Q: What does HSE06 give for a defect pair of a vanadium dopant on a Si site and a C vacancy in 4H-SiC (P6_3mc, No. 186) (on the hexagonal site of C and the hexagonal site of Si, net spin 1 μB at charge +2 and 2 μB at charge +1, in a metastable form at charge +2) (remark: such barriers missed their lab check, and real ones can be far lower)?
A: The ΔEb for hole capture, q = +1 (classical, from potential energy curves along the configuration coordinate) is 0.03 eV and the Eb (Marcus), hole capture, q = +1 is 0.03 eV.

Q: What does r2SCAN give for an O atom (bonded to 2 In and 1 Ga; 3.29 Å from the defect) at an O vacancy holding one H (charge +1; as H on metal; the missing O was bonded to 3 In and 1 Ga; nearest metals Ga at 1.9 Å, In at 2.3 Å, In at 2.6 Å, In at 2.7 Å and Ga at 3.6 Å) in amorphous In-Ga oxide (In:Ga = 1:1) (remark: not checked against measurements; a learned potential made the glass; without the cell's charged background, about 0.2 eV higher per unit of positive charge; with the core hole its sign may differ)?
A: The O 1s BE shift (initial state only) vs. mean O BE of the defect-free film is -0.08 eV and the initial-state O 1s core-level binding energy shift relative to the same atom in the defect-free structure is 0.16 eV.

Q: What does rev-vdW-DF2 give for Si2H6 adsorbed on Si-terminated CoSi2(111) precovered with 0.7 iPr-dad per nm² (1.49 nm² cell, iPr-dad: 1,4-diisopropyl-1,4-diazabutadiene)?
A: The length of the longest Si-H bond within the adsorbed species is 1.50 angstrom and the intramolecular Si–Si bond length of the adsorbed species is 2.35 angstrom.

Task: estimate the r2SCAN ΔSCF on r2SCAN+rVV10 geometries result for an N atom (bonded to 2 C and Ta, and to Si of the surface; N-C 1.49 to 1.50 Å, N-Ta 2.18 Å, N-surface Si 2.00 Å) of intact adsorbed Ta(NMe2)5 on unpassivated silicon (100) in the p(2×2) tilted-dimer structure (coverage 0.85 per nm²) (remark: not checked against measurements; partly dissociated, with a bond stretched by over 18%; at best metastable, as a reacted form is lower).
Answer: N 1s binding energy shift with respect to N bonded to 2 C and Ta in gaseous pentakis(dimethylamido)tantalum, average of 5 such atoms 2.60 eV, initial-state N 1s chemical shift relative to N bonded to 2 C and Ta in gaseous PDMAT, averaged over 5 such sites 4.31 eV and core-hole screening contribution to the nitrogen 1s shift relative to N bonded to 2 C and Ta in gaseous Ta(NMe2)5, mean of 5 such atoms -1.71 eV